- CCo₂FeSc (P4/mmm): r²SCAN elastic stiffness constant C11 334 GPa, elastic stiffness constant C12 93.4 GPa, elastic stiffness constant C13 69.9 GPa, elastic stiffness constant C33 364 GPa, elastic stiffness constant C44 69.6 GPa, elastic stiffness constant C66 76.0 GPa
- BaO₂Pu (R3̄m): r²SCAN+U ⟨V_Bader⟩(Ba) 25.6 Å^3, ⟨V_Bader⟩(Pu) 19.3 Å^3, ⟨V_Bader⟩(O) 13.6 Å^3
- NbCoGa5 (P4/mmm): r²SCAN position of the reflectivity dip 400 nm, reflectance R(λ_dip) 42 %
- K2AgI4 (P21/m): r²SCAN+rVV10 mean Bader effective charge QB of K 0.84 e, mean Bader effective charge QB of Ag 0.30 e, mean Bader effective charge QB of I -0.49 e